Q: What does HSE06 ΔSCF on r2SCAN geometries give for rhodium at the tin position in rutile SnO2 (charge -1, atom: O with 2 Sn at 2.03 to 2.04 Å and 1 Rh at 2.05 Å, 2.1 Å from the defect) (remark: such values missed their lab check)?
A: The ΔBE(O 1s) vs. defect-free bulk is -0.73 eV.

Task: estimate the r2SCAN ΔSCF result for ruthenium at the zirconium position in monoclinic ZrO2 (P2_1/c) (charge -2, atom: O with 3 Zr at 2.07 to 2.13 Å, 2.9 Å from the defect) (remark: such values missed their lab check).
Answer: O 1s binding energy shift with respect to the corresponding site in the pristine bulk -1.00 eV, O 1s binding energy minus its site-averaged value in the defect-free lattice -0.78 eV, initial-state O 1s binding-energy shift with respect to the corresponding site in the pristine crystal -0.94 eV and core-hole screening component of the oxygen 1s XPS chemical shift vs. the same crystallographic site in the defect-free crystal -0.06 eV